Simulation summary

AlNTi2 (P6_3/mmc, no. 194), F at a vacancy trap on the Ti sublattice, F with 1 Al and 2 Ti neighbors
functional: r2SCAN
remark: not checked against measurements
Eb of interstitial F to the vacancy (no ZPE, Eb > 0 for attraction): 1.00 eV
ZPE-corrected binding energy of interstitial fluorine to the vacancy (positive for attraction): 0.98 eV

SiO2(101) (α-cristobalite, 4.9 single silanols/nm²), band of the bend of OH bonded to Si (the higher in wavenumber of 2 such; one mode per cell) at the reacting site after the step Ge-O-H* + Hf(NMe2)4 → Ge-O-Hf(NMe2)3* + HNMe2 (earlier: GeCl4 binds at O-H and loses Cl as HCl, then H2O replaces the grafted group's Cl with OH, releasing HCl (three times)), cell area 1.6 nm²
functional: PBEsol
remark: not checked against measurements; the product may have lower forms; rough, from few k-points
per-cell infrared absorption intensity summed over x and y in the surface plane: 33 km/mol

Si(OH)3-NHSiH3 + H2O reaction in aqueous solution (Si–N cleavage, silicon nitride cluster model), 1 M etchant, no further explicit water, direct path not via an adduct
functional: ωB97M-V/SMD//B3LYP-D4
remark: this method missed its lab check
reactant complex (RC) electronic energy relative to infinitely separated reactants: -18.5 kJ/mol
electronic energy of the transition state relative to the separated reactants (Si-O forms and Si-N breaks): 89.8 kJ/mol
E_elec(PC) rel. to isolated reactants: -49.7 kJ/mol

the reaction Ru(PhEt)(chd)* → Ru(chd)* + PhEt* on Ru(10-15) precovered with 11.8 H per nm², 1.69 nm² cell, PhEt: ethylbenzene, chd: 1,3-cyclohexadiene
functional: harmonic transition-state theory on RPBE//rev-vdW-DF2
remark: an adsorbate's ring lies on the surface, and has nearly left its metal; the barrier may be too high, as the path starts above the reactants' lowest state; may be too fast, as any rise to the separated fragments isn't counted
base-10 logarithm of the forward reaction rate constant in s⁻¹ at 200 °C: 9.2
base-10 logarithm of the forward reaction rate constant in s⁻¹ at 300 °C: 9.9
base-10 logarithm of the forward reaction rate constant in s⁻¹ at 400 °C: 10.4